Q: What does r2SCAN meta-GGA give for the WSi2–Si (110) interface?
A: The interfacial energy is 1.68 J m-2.

Q: What does r²SCAN+rVV10 with HSE06 band edges give for trigonal Sb2Te (0001)/rhombohedral Al2O3 (0001) (remark: this method failed a lab check: a barrier's change between two metals on one substrate)?
A: The n-type barrier height is 4.61 eV and the p-type barrier height is 3.58 eV.

Task: estimate the r2SCAN meta-GGA result for the Re3B–4H-SiC (0001) interface.
Answer: interfacial energy 2.66 J m-2

Q: What does r²SCAN+rVV10 with HSE06 band edges give for Cmcm YGe3(001) on R-3m RbHoS2(0001) (remark: this method failed a lab check: a barrier's change between two metals on one substrate; 4f levels left out)?
A: The n-type barrier height is 2.88 eV and the p-type barrier height is 0.27 eV.

Q: What does r²SCAN+rVV10 give for a tetragonal TiAl (001)/cubic Sc2O3 (110) stack?
A: The d_min (film–substrate) is 1.98 Å and the interface dipole is 2.63 eV.

Task: estimate the r²SCAN+rVV10 with HSE06 band edges result for the rhombohedral MoS2 (0001)/cubic CeO2 (111) interface.
Answer: valence band lineup (MoS2 measured from CeO2) 1.31 eV and conduction band lineup (MoS2 measured from CeO2) -0.75 eV

Q: What does r²SCAN+rVV10 give for TiAl(101) on BaO-ended BaZrO3(001) (cubic perovskite structure)?
A: The interfacial distance is 2.69 Å.

Q: What does r²SCAN+rVV10 with HSE06 band edges give for a Pd (111)/Sr-terminated SrHfO3 (010) stack?
A: The n-type barrier height is 3.14 eV.